DFT results

compound; space group; theory; calculated energy band gap [eV]
CuSeF; C2/m; HSE12s; 0.00